Relaxed structures from a DFT study of these cases:
- a regular Ge-Ge bond with added H near the interface of nitrided GeO2 on Ge(001)
- a regular Ge-Ge bond near the interface of nitrided GeO2 on Ge(001)

They can include metastable forms and reference structures, such as a clean host or a free molecule. Learned potentials proposed many of the starting structures, and made any amorphous part.

A periodic cell (Ge125H5N8O56, net moment 1 μB), relaxed in r2SCAN:
194
Lattice="11.3532 0 0 0 11.3532 0 0.4159 -0.037 28.0251" pbc="T T T"
O 5.458 0.108 0.17
O 5.698 5.49 0.197
O 0.211 6.25 0.244
H 9.536 4.933 0.288
Ge 9.753 3.467 0.649
Ge 6.993 6.56 0.831
Ge 4.51 10.077 0.782
Ge 1.206 0.968 0.88
Ge 4.479 4.44 0.991
Ge 10.656 10.644 0.966
Ge 7.759 2.028 1.072
Ge 1.547 7.139 1.071
Ge 5.913 8.499 2.075
Ge 0.172 2.807 2.188
Ge 8.796 0.168 2.29
Ge 5.855 2.893 2.319
Ge 0.172 8.745 2.271
Ge 2.96 11.298 2.272
Ge 2.982 5.72 2.404
Ge 8.567 5.651 2.486
Ge 7.333 9.95 3.543
Ge 4.414 1.403 3.638
Ge 10.084 7.207 3.631
Ge 1.546 4.235 3.671
Ge 4.465 7.199 3.677
Ge 10.151 1.509 3.796
Ge 1.613 9.96 3.813
Ge 7.173 4.269 3.883
Ge 0.138 5.715 5.048
Ge 5.873 11.332 5.02
Ge 2.986 2.824 5.085
Ge 8.681 8.587 5.094
Ge 0.189 0.058 5.178
Ge 8.685 2.872 5.2
Ge 5.79 5.77 5.189
Ge 3.044 8.535 5.162
Ge 7.257 1.392 6.518
Ge 4.369 4.279 6.53
Ge 10.103 4.328 6.549
Ge 1.591 7.077 6.511
Ge 7.27 7.172 6.543
Ge 4.471 9.967 6.532
Ge 10.107 9.976 6.549
Ge 1.601 1.451 6.582
Ge 3.032 0.012 7.947
Ge 5.825 2.841 7.901
Ge 8.686 5.741 7.945
Ge 0.179 8.516 7.917
Ge 8.678 0.019 7.971
Ge 0.164 2.885 7.966
Ge 2.973 5.675 7.98
Ge 5.848 8.55 7.984
Ge 7.247 4.288 9.302
Ge 1.618 9.909 9.346
Ge 4.428 1.432 9.354
Ge 10.089 1.456 9.393
Ge 1.574 4.265 9.412
Ge 4.416 7.102 9.392
Ge 10.119 7.129 9.365
Ge 7.278 9.955 9.39
Ge 0.186 11.32 10.739
Ge 5.843 0.022 10.766
Ge 3.009 2.82 10.784
Ge 8.636 2.917 10.767
Ge 0.166 5.712 10.791
Ge 5.852 5.661 10.778
Ge 3.005 8.513 10.838
Ge 8.694 8.524 10.783
Ge 1.613 1.347 12.17
Ge 7.194 1.496 12.164
Ge 4.434 4.226 12.196
Ge 10.057 4.345 12.189
Ge 7.286 7.09 12.191
Ge 4.481 9.944 12.219
Ge 10.13 9.915 12.189
Ge 1.576 7.074 12.264
Ge 8.671 0.076 13.445
Ge 11.464 2.799 13.43
Ge 3.038 5.606 13.621
Ge 5.9 8.494 13.627
Ge 3.074 -0.014 13.654
Ge 5.765 2.81 13.707
Ge 8.684 5.764 13.704
Ge 11.472 8.466 13.691
Ge 10.044 1.461 14.882
Ge 1.523 4.094 14.867
Ge 7.359 10.031 14.912
Ge 7.276 4.233 15.009
Ge 4.472 7.049 15.024
Ge 1.638 9.887 14.995
Ge 4.382 1.371 15.254
Ge 9.995 7.2 15.299
Ge 11.558 0.08 16.164
Ge 0.337 5.683 16.253
Ge 8.717 2.861 16.368
Ge 6.025 5.768 16.426
Ge 2.751 8.133 16.351
Ge 2.519 2.538 16.516
Ge 9.057 9.25 16.505
Ge 5.974 11.268 16.498
O 1.687 6.756 16.572
O 7.273 6.958 16.932
N 1.218 1.32 17.2
H 9.643 3.71 17.23
N 10.451 10.307 17.194
O 4.938 10.176 17.457
Ge 7.231 1.573 17.794
O 11.529 4.756 17.792
N 2.954 3.607 18.012
O 5.398 5.221 17.992
O 5.685 2.429 18.086
O 3.148 8.243 18.063
N 8.078 9.357 18.098
Ge 7.322 7.751 18.515
Ge 4.687 3.751 18.619
Ge 4.537 9.023 18.716
Ge 11.09 9.613 18.794
O 1.367 10.243 18.823
Ge 1.536 0.641 18.852
Ge 1.549 4.441 18.859
O 11.207 7.87 18.879
O 5.708 7.815 19.138
O 3.194 0.952 19.294
N 8.177 1.098 19.346
Ge 8.408 10.588 19.482
O 1.893 5.983 19.599
O 8.34 6.846 19.57
O 8.541 3.995 19.812
O 0.389 0.947 20.129
O 10.008 10.162 20.074
Ge 0.494 6.867 20.175
O 0.983 3.571 20.257
O 4.135 9.694 20.267
O 4.79 3.766 20.369
O 7.134 10.004 20.514
Ge 3.893 0.004 20.597
Ge 8.871 5.552 20.578
Ge 8.439 2.425 20.65
O 10.584 5.821 20.816
O 5.39 0.844 20.865
Ge 11.617 2.314 21.195
Ge 5.377 2.504 21.442
O 1.151 7.847 21.451
O 9.915 2.381 21.616
O 7.089 2.671 21.786
O 2.857 0.079 21.988
O 8.05 5.583 22.133
Ge 7.157 9.836 22.247
O 8.162 8.409 22.487
O 1.203 2.234 22.685
O 4.189 2.553 22.754
H 5.761 9.831 22.813
O 8.144 11.152 22.878
Ge 2.775 1.513 22.993
O 5.761 7.19 23.041
Ge 7.497 6.93 23.098
Ge 1.536 7.416 23.092
O 1.635 5.639 23.298
O 3.112 8.066 23.505
O 11.579 8.26 23.912
Ge 4.502 7.277 24.241
O 2.956 0.869 24.598
O 4.193 5.596 24.634
Ge 8.463 11.248 24.591
O 9.234 1.445 24.796
Ge 2.515 5.124 24.76
O 7.913 6.811 24.771
O 9.368 9.82 25.089
Ge 11.058 9.354 25.167
O 0.436 10.955 25.236
O 2.573 3.456 25.28
O 6.872 11.189 25.392
H 7.197 4.001 25.594
N 8.201 4.108 25.697
O 4.932 8.171 25.691
Ge 2.031 0.012 25.813
O 10.449 5.734 25.794
Ge 8.701 5.812 25.948
O 1.849 6.318 25.851
O 5.065 1.951 26.138
Ge 8.99 2.532 26.15
O 2.627 9.754 26.116
Ge 3.45 2.553 26.566
Ge 11.673 6.66 26.603
O 11.29 8.375 26.615
Ge 6.347 0.879 26.715
Ge 3.905 8.875 26.946
O 10.5 2.705 27.024
N 2.301 1.216 27.163
N 7.826 1.711 27.298
O 8.403 6.755 27.41
H 10.511 10.321 27.61
O 3.725 3.731 27.842
O 3.147 7.587 27.875

A periodic cell (Ge125H5N8O56, net moment 1 μB), relaxed in r2SCAN:
194
Lattice="11.3532 0 0 0 11.3532 0 0.4159 -0.037 28.0251" pbc="T T T"
O 5.465 0.07 0.154
O 5.66 5.476 0.202
O 0.194 6.231 0.213
Ge 10.128 4.11 0.621
Ge 6.949 6.561 0.839
Ge 4.502 10.055 0.796
Ge 1.194 0.967 0.885
Ge 4.448 4.422 0.995
Ge 10.663 10.618 0.957
Ge 1.549 7.114 1.072
Ge 7.559 1.79 1.181
H 8.639 2.938 1.34
Ge 5.888 8.473 2.087
Ge 0.195 2.81 2.188
Ge 8.813 0.066 2.337
Ge 8.633 5.517 2.265
Ge 0.156 8.704 2.264
Ge 2.937 11.27 2.265
Ge 5.753 2.849 2.372
Ge 2.963 5.686 2.426
Ge 10.048 7.117 3.563
Ge 7.316 9.886 3.574
Ge 4.355 1.357 3.686
Ge 1.562 4.176 3.71
Ge 4.445 7.177 3.684
Ge 10.142 1.508 3.776
Ge 7.201 4.255 3.799
Ge 1.596 9.926 3.803
Ge 0.125 5.677 5.027
Ge 5.862 11.299 5.028
Ge 2.983 2.794 5.142
Ge 5.814 5.732 5.142
Ge 8.686 8.507 5.075
Ge 0.176 0.036 5.159
Ge 8.665 2.859 5.174
Ge 3.026 8.51 5.166
Ge 7.253 1.372 6.507
Ge 4.401 4.259 6.525
Ge 10.091 4.299 6.538
Ge 1.572 7.043 6.501
Ge 7.26 7.129 6.538
Ge 4.456 9.938 6.538
Ge 10.101 9.932 6.522
Ge 1.576 1.416 6.596
Ge 5.833 2.817 7.905
Ge 8.678 5.709 7.942
Ge 0.173 8.488 7.91
Ge 8.675 11.338 7.949
Ge 0.145 2.859 7.968
Ge 2.977 5.65 7.961
Ge 5.842 8.518 7.977
Ge 3.019 11.338 7.953
Ge 4.422 1.412 9.349
Ge 7.246 4.262 9.31
Ge 1.608 9.88 9.347
Ge 10.076 1.425 9.389
Ge 1.572 4.244 9.398
Ge 4.406 7.078 9.388
Ge 10.11 7.106 9.358
Ge 7.271 9.933 9.379
Ge 0.178 11.299 10.738
Ge 5.838 0.002 10.76
Ge 3.003 2.801 10.778
Ge 8.633 2.891 10.771
Ge 5.846 5.641 10.776
Ge 0.163 5.693 10.781
Ge 3 8.492 10.838
Ge 8.688 8.505 10.776
Ge 1.607 1.33 12.166
Ge 7.185 1.477 12.165
Ge 4.426 4.209 12.194
Ge 10.056 4.327 12.185
Ge 7.28 7.075 12.188
Ge 4.476 9.929 12.217
Ge 10.121 9.897 12.187
Ge 1.567 7.056 12.261
Ge 8.664 0.059 13.446
Ge 11.463 2.785 13.428
Ge 3.028 5.59 13.616
Ge 5.896 8.481 13.625
Ge 5.76 2.8 13.708
Ge 8.684 5.754 13.699
Ge 11.468 8.453 13.692
Ge 3.071 11.327 13.653
Ge 10.039 1.45 14.877
Ge 1.514 4.086 14.869
Ge 7.349 10.022 14.917
Ge 7.272 4.23 15.008
Ge 4.461 7.038 15.016
Ge 1.634 9.878 14.998
Ge 4.375 1.364 15.255
Ge 9.989 7.196 15.303
Ge 11.555 0.077 16.164
Ge 0.332 5.678 16.256
Ge 8.717 2.857 16.361
Ge 6.018 5.77 16.421
Ge 2.75 8.124 16.354
Ge 2.515 2.537 16.518
Ge 9.048 9.253 16.513
Ge 5.968 11.265 16.504
O 1.687 6.745 16.579
O 7.244 6.986 16.924
N 1.213 1.319 17.202
H 9.646 3.702 17.223
N 10.447 10.307 17.196
O 4.934 10.178 17.47
Ge 7.231 1.576 17.792
O 11.526 4.756 17.799
N 2.953 3.611 18.013
O 5.397 5.23 17.994
O 5.687 2.436 18.087
O 3.157 8.228 18.065
N 8.066 9.372 18.109
Ge 7.313 7.761 18.514
Ge 4.687 3.759 18.617
Ge 4.534 9.024 18.727
Ge 11.091 9.613 18.793
O 1.369 10.243 18.823
Ge 1.534 0.641 18.854
Ge 1.55 4.445 18.862
O 11.206 7.869 18.871
O 5.716 7.832 19.174
O 3.19 0.957 19.299
N 8.186 1.11 19.342
O 8.359 6.85 19.535
Ge 8.415 10.6 19.49
O 1.888 5.986 19.609
O 8.537 4.007 19.816
O 0.392 0.947 20.136
O 10.015 10.164 20.075
Ge 0.485 6.87 20.173
O 0.984 3.575 20.26
O 4.127 9.7 20.274
O 4.79 3.778 20.369
Ge 3.893 0.012 20.602
Ge 8.441 2.434 20.649
Ge 8.864 5.568 20.572
O 7.162 10.056 20.568
O 10.576 5.83 20.825
O 5.388 0.857 20.864
Ge 11.619 2.317 21.198
Ge 5.378 2.517 21.441
O 1.127 7.868 21.446
O 9.917 2.391 21.617
O 7.09 2.678 21.786
O 2.863 0.086 21.997
O 8.016 5.632 22.111
Ge 7.226 9.919 22.303
O 8.189 8.46 22.521
O 1.205 2.238 22.69
O 4.191 2.566 22.755
H 5.841 9.937 22.897
O 8.24 11.229 22.922
Ge 2.78 1.522 22.997
O 5.739 7.261 23.013
Ge 7.474 6.982 23.078
Ge 1.513 7.433 23.084
O 1.624 5.654 23.272
O 3.08 8.096 23.51
O 11.546 8.249 23.924
Ge 4.485 7.312 24.221
Ge 8.513 -0.011 24.646
O 2.971 0.881 24.606
O 4.181 5.626 24.607
Ge 2.507 5.137 24.732
O 7.858 6.832 24.753
O 9.277 1.526 24.971
O 9.374 9.879 25.133
Ge 11.053 9.376 25.164
O 0.459 10.963 25.197
O 2.564 3.472 25.262
O 6.89 11.26 25.38
H 7.102 4.054 25.732
O 4.917 8.186 25.682
Ge 2.041 0.014 25.812
N 8.108 4.166 25.8
O 10.377 5.763 25.827
O 1.812 6.318 25.822
Ge 8.624 5.875 25.972
O 2.618 9.757 26.143
O 5.046 1.973 26.157
Ge 8.939 2.634 26.306
Ge 3.421 2.565 26.562
Ge 11.646 6.683 26.571
O 11.289 8.398 26.616
Ge 6.325 0.897 26.719
Ge 3.896 8.86 26.958
N 2.274 1.228 27.157
O 10.41 2.928 27.205
N 7.771 1.741 27.382
O 8.3 6.859 27.393
H 10.486 10.342 27.605
O 3.683 3.748 27.835
O 3.129 7.549 27.852

A periodic cell (Ge125H5N8O56, charge -1), relaxed in r2SCAN:
194
Lattice="11.3532 0 0 0 11.3532 0 0.4159 -0.037 28.0251" pbc="T T T"
O 5.442 0.113 0.189
O 5.726 5.494 0.232
O 0.23 6.251 0.25
Ge 9.774 3.525 0.667
Ge 4.559 10.039 0.81
Ge 1.231 0.95 0.897
Ge 7.111 6.447 0.901
Ge 4.509 4.439 1.011
Ge 10.664 10.643 0.989
Ge 7.784 2.058 1.071
Ge 1.548 7.151 1.099
Ge 5.994 8.453 2.067
Ge 0.19 2.806 2.167
Ge 8.803 0.192 2.299
Ge 5.878 2.901 2.348
Ge 0.141 8.726 2.306
Ge 2.98 11.262 2.278
Ge 8.78 5.384 2.404
Ge 2.997 5.724 2.412
Ge 4.413 1.406 3.635
Ge 10.008 7.165 3.613
Ge 7.334 9.965 3.552
Ge 1.538 4.244 3.668
Ge 4.478 7.22 3.675
Ge 10.149 1.546 3.798
Ge 1.597 9.959 3.819
Ge 7.181 4.335 3.881
Ge 0.119 5.733 5.035
Ge 5.869 11.344 5.023
Ge 2.983 2.834 5.08
Ge 8.685 8.593 5.088
Ge 0.18 0.075 5.174
Ge 8.658 2.899 5.196
Ge 5.776 5.777 5.194
Ge 3.038 8.541 5.161
Ge 7.257 1.399 6.52
Ge 4.365 4.289 6.533
Ge 10.103 4.332 6.543
Ge 1.585 7.075 6.505
Ge 7.265 7.182 6.54
Ge 4.468 9.971 6.531
Ge 10.1 9.981 6.545
Ge 1.6 1.458 6.578
Ge 3.029 0.016 7.945
Ge 5.822 2.848 7.899
Ge 8.684 5.747 7.937
Ge 0.177 8.521 7.91
Ge 8.675 0.023 7.972
Ge 0.161 2.889 7.964
Ge 2.965 5.677 7.981
Ge 5.846 8.552 7.983
Ge 7.244 4.295 9.299
Ge 1.613 9.913 9.342
Ge 4.424 1.438 9.351
Ge 10.085 1.461 9.393
Ge 1.567 4.27 9.413
Ge 4.41 7.106 9.39
Ge 10.114 7.135 9.361
Ge 7.273 9.959 9.391
Ge 0.18 11.323 10.737
Ge 5.837 0.026 10.765
Ge 3.004 2.824 10.782
Ge 8.631 2.922 10.765
Ge 5.848 5.665 10.775
Ge 11.511 5.717 10.791
Ge 3 8.517 10.836
Ge 8.689 8.527 10.782
Ge 1.608 1.349 12.168
Ge 7.19 1.498 12.163
Ge 4.432 4.228 12.193
Ge 10.051 4.348 12.19
Ge 7.281 7.091 12.191
Ge 4.476 9.947 12.219
Ge 10.126 9.917 12.187
Ge 1.57 7.077 12.262
Ge 8.666 0.077 13.445
Ge 11.459 2.8 13.43
Ge 3.034 5.607 13.617
Ge 5.896 8.496 13.626
Ge 3.068 -0.013 13.654
Ge 5.761 2.812 13.706
Ge 8.678 5.765 13.705
Ge 11.466 8.467 13.691
Ge 10.039 1.461 14.883
Ge 1.521 4.094 14.865
Ge 7.357 10.03 14.913
Ge 7.271 4.232 15.012
Ge 4.468 7.049 15.023
Ge 1.633 9.887 14.996
Ge 4.377 1.371 15.252
Ge 9.991 7.201 15.299
Ge 11.551 0.077 16.165
Ge 0.334 5.682 16.25
Ge 8.712 2.859 16.372
Ge 6.019 5.767 16.426
Ge 2.747 8.132 16.351
Ge 2.515 2.536 16.515
Ge 9.051 9.246 16.509
Ge 5.97 11.266 16.495
O 1.679 6.758 16.583
O 7.267 6.957 16.935
N 1.211 1.319 17.201
H 9.636 3.708 17.236
N 10.447 10.303 17.199
O 4.939 10.174 17.46
Ge 7.228 1.566 17.796
O 11.525 4.752 17.789
N 2.95 3.604 18.013
O 5.391 5.218 17.993
O 5.684 2.426 18.09
O 3.146 8.241 18.063
N 8.075 9.351 18.107
Ge 7.318 7.745 18.519
Ge 4.683 3.748 18.62
Ge 4.535 9.021 18.717
Ge 1.532 0.638 18.85
Ge 11.087 9.609 18.798
O 1.364 10.24 18.824
Ge 1.544 4.438 18.857
O 11.204 7.866 18.892
O 5.703 7.81 19.141
O 3.193 0.944 19.285
N 8.168 1.087 19.352
Ge 8.403 10.577 19.494
O 1.888 5.977 19.601
O 8.334 6.832 19.569
O 8.538 3.985 19.812
O 0.388 0.941 20.13
O 10.007 10.159 20.08
O 0.974 3.562 20.25
Ge 0.491 6.86 20.188
O 4.131 9.692 20.267
O 4.788 3.763 20.37
O 7.141 9.98 20.532
Ge 3.888 0.003 20.595
Ge 8.865 5.542 20.583
Ge 8.433 2.416 20.652
O 10.579 5.809 20.814
O 5.386 0.841 20.859
Ge 11.613 2.308 21.196
Ge 5.372 2.499 21.443
O 1.152 7.829 21.466
O 9.911 2.371 21.614
O 7.083 2.663 21.787
O 2.843 0.083 21.976
O 8.043 5.56 22.133
Ge 7.16 9.796 22.267
O 8.167 8.372 22.509
O 1.199 2.235 22.684
O 4.181 2.547 22.749
H 5.756 9.791 22.814
O 8.136 11.114 22.902
Ge 2.768 1.507 22.999
O 5.764 7.175 23.048
Ge 7.495 6.893 23.125
Ge 1.543 7.401 23.111
O 1.636 5.623 23.309
O 3.126 8.046 23.499
O 11.597 8.27 23.917
Ge 4.508 7.258 24.255
O 2.956 0.853 24.59
O 4.203 5.571 24.622
Ge 8.46 11.209 24.618
O 9.232 1.402 24.795
Ge 2.524 5.107 24.772
O 7.88 6.733 24.796
O 9.381 9.785 25.1
Ge 11.079 9.352 25.187
O 0.452 10.953 25.248
O 2.583 3.44 25.292
O 6.875 11.15 25.426
H 7.304 3.942 25.563
N 8.304 4.059 25.692
O 10.489 5.798 25.73
O 4.934 8.146 25.704
Ge 2.048 0.009 25.829
O 1.88 6.319 25.852
Ge 8.745 5.775 25.969
O 5.069 1.927 26.128
O 2.668 9.757 26.101
Ge 9.061 2.468 26.182
Ge 3.471 2.548 26.587
Ge 11.705 6.668 26.613
O 11.345 8.388 26.634
Ge 6.354 0.869 26.735
Ge 3.924 8.874 26.965
O 10.545 2.523 27.08
N 2.329 1.206 27.177
N 7.826 1.707 27.306
O 8.438 6.717 27.422
H 10.515 10.321 27.635
O 3.757 3.737 27.844
H 10.114 4.8 27.938
O 3.125 7.605 27.882

A periodic cell (Ge125H5N8O56, charge -1), relaxed in r2SCAN:
194
Lattice="11.3532 0 0 0 11.3532 0 0.4159 -0.037 28.0251" pbc="T T T"
O 5.364 0.105 0.151
O 5.689 5.478 0.227
Ge 10.449 4.136 0.261
O 0.154 6.526 0.283
Ge 4.524 10.03 0.822
Ge 1.206 0.984 0.934
Ge 7.039 6.496 0.875
Ge 4.464 4.437 1.016
Ge 10.678 10.64 1.003
Ge 1.596 7.232 1.118
Ge 7.552 1.81 1.17
H 8.57 2.96 1.304
Ge 8.817 5.346 2.133
Ge 5.95 8.444 2.094
Ge 0.173 2.864 2.159
Ge 8.805 0.096 2.344
Ge 0.172 8.752 2.347
Ge 2.953 11.253 2.288
Ge 5.757 2.846 2.385
Ge 2.965 5.706 2.429
Ge 10.039 7.076 3.526
Ge 7.341 9.891 3.583
Ge 4.366 1.359 3.694
Ge 1.571 4.169 3.702
Ge 7.257 4.288 3.745
Ge 4.463 7.187 3.685
Ge 10.158 1.539 3.765
Ge 1.611 9.963 3.863
Ge 0.141 5.683 5.015
Ge 5.88 11.304 5.031
Ge 2.998 2.804 5.144
Ge 5.852 5.733 5.116
Ge 8.715 8.494 5.061
Ge 0.176 0.074 5.18
Ge 8.669 2.875 5.162
Ge 3.046 8.516 5.18
Ge 7.275 1.38 6.503
Ge 4.435 4.264 6.509
Ge 10.106 4.305 6.53
Ge 1.586 7.04 6.498
Ge 7.279 7.133 6.531
Ge 4.476 9.945 6.545
Ge 10.116 9.931 6.516
Ge 1.59 1.438 6.609
Ge 5.851 2.819 7.901
Ge 8.694 5.712 7.937
Ge 0.189 8.489 7.906
Ge 8.689 11.337 7.944
Ge 3.032 -0.009 7.954
Ge 0.155 2.874 7.974
Ge 3.001 5.65 7.95
Ge 5.862 8.519 7.976
Ge 4.437 1.417 9.348
Ge 7.263 4.263 9.306
Ge 1.621 9.881 9.345
Ge 10.089 1.425 9.386
Ge 1.591 4.252 9.396
Ge 4.422 7.079 9.384
Ge 10.124 7.109 9.355
Ge 7.286 9.935 9.379
Ge 0.19 11.299 10.735
Ge 5.849 0.002 10.758
Ge 3.015 2.803 10.777
Ge 8.646 2.89 10.768
Ge 5.861 5.64 10.772
Ge 0.178 5.696 10.779
Ge 3.014 8.491 10.834
Ge 8.701 8.505 10.775
Ge 1.618 1.329 12.163
Ge 7.197 1.476 12.163
Ge 4.44 4.209 12.191
Ge 10.07 4.325 12.181
Ge 7.292 7.073 12.185
Ge 4.487 9.927 12.215
Ge 10.133 9.897 12.186
Ge 1.579 7.058 12.26
Ge 8.673 0.057 13.446
Ge 11.472 2.781 13.427
Ge 3.04 5.588 13.613
Ge 5.905 8.477 13.623
Ge 5.77 2.796 13.705
Ge 8.694 5.749 13.696
Ge 11.477 8.452 13.689
Ge 3.079 11.323 13.651
Ge 10.046 1.448 14.879
Ge 1.527 4.08 14.865
Ge 7.358 10.016 14.914
Ge 7.281 4.224 15.006
Ge 4.47 7.035 15.017
Ge 1.641 9.874 14.996
Ge 4.384 1.359 15.251
Ge 9.999 7.19 15.297
Ge 11.56 0.069 16.164
Ge 0.342 5.673 16.248
Ge 8.721 2.851 16.366
Ge 6.023 5.761 16.419
Ge 2.754 8.12 16.352
Ge 2.523 2.527 16.516
Ge 9.055 9.243 16.509
Ge 5.976 11.26 16.498
O 1.694 6.74 16.587
O 7.253 6.971 16.925
N 1.219 1.31 17.203
H 9.646 3.697 17.232
N 10.451 10.3 17.198
O 4.94 10.183 17.477
Ge 7.235 1.565 17.793
O 11.53 4.745 17.788
N 2.957 3.6 18.012
O 5.404 5.214 17.991
O 5.69 2.421 18.097
O 3.155 8.234 18.065
N 8.072 9.36 18.105
Ge 7.314 7.753 18.511
Ge 4.69 3.747 18.618
Ge 4.535 9.022 18.726
Ge 11.09 9.603 18.794
O 1.367 10.234 18.83
Ge 1.532 0.633 18.856
Ge 1.55 4.432 18.855
O 11.203 7.859 18.868
O 5.71 7.819 19.157
O 3.186 0.949 19.31
N 8.178 1.093 19.35
O 8.353 6.84 19.54
Ge 8.409 10.582 19.493
O 1.886 5.972 19.603
O 8.536 3.994 19.817
O 0.384 0.937 20.133
O 10.011 10.149 20.077
O 0.976 3.561 20.249
Ge 0.484 6.858 20.17
O 4.127 9.693 20.276
O 4.789 3.767 20.369
O 7.151 10.006 20.547
Ge 3.887 0.003 20.612
Ge 8.857 5.557 20.575
Ge 8.435 2.422 20.652
O 10.572 5.818 20.819
O 5.386 0.845 20.87
Ge 11.615 2.307 21.196
Ge 5.372 2.506 21.445
O 1.139 7.855 21.43
O 9.913 2.378 21.617
O 7.084 2.674 21.785
O 2.858 0.079 22.006
O 8.007 5.616 22.109
Ge 7.172 9.879 22.287
O 8.15 8.436 22.551
O 1.202 2.236 22.684
O 4.182 2.559 22.751
H 5.772 9.885 22.845
O 8.151 11.216 22.893
Ge 2.772 1.516 23.009
O 5.707 7.228 23
Ge 7.441 6.946 23.094
Ge 1.495 7.459 23.089
O 1.574 5.686 23.324
O 3.07 8.105 23.504
O 11.538 8.346 23.857
Ge 4.467 7.312 24.226
Ge 8.43 -0.012 24.619
O 2.959 0.893 24.616
O 4.142 5.634 24.62
Ge 2.466 5.163 24.781
O 7.774 6.737 24.768
O 9.165 1.54 24.9
Ge 11.037 9.445 25.121
O 9.348 9.909 25.084
O 0.455 11.022 25.187
O 2.526 3.492 25.293
O 6.818 11.23 25.369
O 4.913 8.21 25.663
Ge 2.032 0.04 25.841
O 10.394 5.905 25.753
H 7.167 4.058 25.924
N 8.178 4.156 25.928
O 1.804 6.334 25.893
Ge 8.65 5.885 26.002
O 5.02 1.994 26.136
O 2.629 9.785 26.148
Ge 8.941 2.554 26.335
Ge 3.408 2.589 26.587
Ge 11.638 6.779 26.608
O 11.302 8.495 26.567
Ge 6.27 0.888 26.71
Ge 3.916 8.888 26.96
N 2.276 1.244 27.189
O 10.408 2.607 27.257
N 7.725 1.692 27.369
O 8.295 6.899 27.389
H 10.526 10.323 27.65
O 3.695 3.778 27.842
O 3.171 7.572 27.861
